Rb2SrPuBr8 [P2/m] was studied in r²SCAN+rVV10, where its net moment equals 0.00 μB/atom.

MnAcIO6 [P312, #149] was studied in r2SCAN, where its net moment equals 0.00 μB/atom.

Cu3YBa2O6F [Pmmm, #47] was studied in r2SCAN, where its net moment equals 0.00 μB/atom.

Within r2SCAN, Cu4LaSr3O8 [Pmc21, #26] is found to have a net moment of 0.00 μB/atom.

Within r2SCAN, Rh4CrTi5 [P4/mmm, #123] is found to have a net moment of 0.00 μB/atom.

Na2CeCu2Te4 [C2/m] was studied in r²SCAN+rVV10, where its net moment equals 0.00 μB/atom.

Within r2SCAN, Sn4Pd15Fe [P4/mmm, #123] is found to have a net moment of 0.24 μB/atom.

Pt2CuAg2O6 [C2/m, #12] was studied in r2SCAN, where its net moment equals 0.00 μB/atom.

Within r²SCAN+rVV10, Rb2CdUSe4 [P2/m] is found to have a net moment of 0.00 μB/atom.

Within r²SCAN+rVV10, Re2RbO2F9 [P2/c, #13] is found to have a net moment of 0.07 μB/atom.

Co5Nb [F-43m, #216] was studied in r2SCAN, where its net moment equals 1.27 μB/atom.

Np3ScK4Se8 [R-3m, #166] was studied in r²SCAN+rVV10, where its net moment equals 0.75 μB/atom.